First-principles data

compound	symmetry	case	theory	result
WNb5C3N3	P3m1	-	DFT-PBEsol	average DOS within approximately ±0.4 eV of the Fermi level 0.380 states/eV per atom
ZrTi3Se8	R-3m	-	r²SCAN+rVV10	average DOS within approximately ±0.4 eV of the Fermi level 0.218 states/eV per atom
Au-Sn-Bi compound Au2SnBi	P3m1	-	MGGAC	average DOS within approximately ±0.4 eV of the Fermi level 0.389 states/eV per atom
Nb2SSeTe2	P3m1	-	SCAN+rVV10	average DOS within approximately ±0.4 eV of the Fermi level 0.728 states/eV per atom
TiV2NbO8 (titanium vanadium niobium oxide)	C222	-	AM05	average DOS within approximately ±0.4 eV of the Fermi level 0.511 states/eV per atom; spin polarization around the Fermi energy 90.82 %; largest on-site spin moment 1.364 μ_B
SnTiSe4 (tin titanium selenide)	P-42c	on the lattice of SnGeSe4	vdW-DF2	average DOS within approximately ±0.4 eV of the Fermi level 0.241 states/eV per atom
Ir-Cu compound IrCu11	P-62m	+1.5% biaxial strain in the (11-20) plane	DFT (LDA)	average DOS within approximately ±0.4 eV of the Fermi level 0.424 states/eV per atom
Nb2MoReSe8 (niobium molybdenum rhenium selenide)	P3m1	-3% biaxial strain in the (0001) plane	MN12-SX	average DOS within approximately ±0.4 eV of the Fermi level 0.409 states/eV per atom
Pt3NbSe6Te2	P3m1	-	r²SCAN+D3(BJ)	average DOS within approximately ±0.4 eV of the Fermi level 0.361 states/eV per atom
BiAgPdBaSb	Pma2	at 6 GPa	DFT-r2SCAN	average DOS within approximately ±0.4 eV of the Fermi level 0.360 states/eV per atom
Ag-Al compound Ag5Al7	Amm2	-	SG4	average DOS within approximately ±0.4 eV of the Fermi level 0.295 states/eV per atom
Zr2WTi2C5 (zirconium tungsten titanium carbide)	R-3m	-	vdW-DF3-opt1	average DOS within approximately ±0.4 eV of the Fermi level 0.263 states/eV per atom